DFT results

Ta4SiP in P4/mcc
functional: r2SCAN
real relative permittivity (n² − k²) at 633 nm: 7.2
imaginary dielectric function ε2(633 nm): 22

Mg12IrIn6 in R-3, #148
functional: r2SCAN
real relative permittivity (n² − k²) at 633 nm: -23
imaginary dielectric function ε2(633 nm): 22

Ti2Pt4Cu3 in C2/m, #12
functional: r2SCAN
real relative permittivity (n² − k²) at 633 nm: 4.1
imaginary dielectric function ε2(633 nm): 31

Cr in Pm-3n, #223
functional: r2SCAN
real relative permittivity (n² − k²) at 633 nm: -6.0
imaginary dielectric function ε2(633 nm): 43

CaZn2 in Imma, #74
functional: r2SCAN
real relative permittivity (n² − k²) at 633 nm: -12
imaginary dielectric function ε2(633 nm): 21

Nb2Cr3Si in P6_3/mmc, #194
functional: r2SCAN
real relative permittivity (n² − k²) at 633 nm: 1.6
imaginary dielectric function ε2(633 nm): 35

La4Ir2Ag5 in P2/m, #10
functional: r2SCAN
real relative permittivity (n² − k²) at 633 nm: -3.9
imaginary dielectric function ε2(633 nm): 17

La4BiAs3 in Pmmm, #47
functional: r²SCAN+rVV10
real relative permittivity (n² − k²) at 633 nm: 7.9
imaginary dielectric function ε2(633 nm): 8.4

Sb2S in P-3m1, #164
functional: r²SCAN+rVV10
real relative permittivity (n² − k²) at 633 nm: 26
imaginary dielectric function ε2(633 nm): 24

SrLa8Co4 in I4/m
functional: r2SCAN
real relative permittivity (n² − k²) at 633 nm: -3.7
imaginary dielectric function ε2(633 nm): 21

Y3Rh4 in R-3
functional: r2SCAN
real relative permittivity (n² − k²) at 633 nm: -0.96
imaginary dielectric function ε2(633 nm): 17

Sr5Au4Ge in P4/mmm, #123
functional: r2SCAN
real relative permittivity (n² − k²) at 633 nm: -4.8
imaginary dielectric function ε2(633 nm): 5.0

In2Ga17 in R-3m, #166
functional: r2SCAN
real relative permittivity (n² − k²) at 633 nm: -50
imaginary dielectric function ε2(633 nm): 24

Mg2PtSi2 in C2/m
functional: r2SCAN
real relative permittivity (n² − k²) at 633 nm: 5.1
imaginary dielectric function ε2(633 nm): 16

Au8Zn2Al in C2/m
functional: r2SCAN
real relative permittivity (n² − k²) at 633 nm: -15
imaginary dielectric function ε2(633 nm): 13

Ag5SeO6 in C2/m, #12
functional: r2SCAN
real relative permittivity (n² − k²) at 633 nm: 4.4
imaginary dielectric function ε2(633 nm): 2.9

La3BiPO in P2_1/m, #11
functional: r²SCAN+rVV10
real relative permittivity (n² − k²) at 633 nm: 8.2
imaginary dielectric function ε2(633 nm): 6.3

B2 ZrCo
functional: r2SCAN
real relative permittivity (n² − k²) at 633 nm: 8.5
imaginary dielectric function ε2(633 nm): 16

SrRh2B2 in I4/mmm, #139
functional: r2SCAN
real relative permittivity (n² − k²) at 633 nm: 4.4
imaginary dielectric function ε2(633 nm): 12

LaIrGa4 in Cmcm, #63
functional: r2SCAN
real relative permittivity (n² − k²) at 633 nm: -5.7
imaginary dielectric function ε2(633 nm): 22

ScNi in Cmcm, #63
functional: r2SCAN
real relative permittivity (n² − k²) at 633 nm: -0.88
imaginary dielectric function ε2(633 nm): 19

Y3AuZn2 in P4/mmm, #123
functional: r2SCAN
real relative permittivity (n² − k²) at 633 nm: 0.36
imaginary dielectric function ε2(633 nm): 15

Y2Ti2Si2C in I4/mmm, #139
functional: r2SCAN
real relative permittivity (n² − k²) at 633 nm: 6.6
imaginary dielectric function ε2(633 nm): 20

SrMgAu2 in Pnma
functional: r2SCAN
real relative permittivity (n² − k²) at 633 nm: -10
imaginary dielectric function ε2(633 nm): 11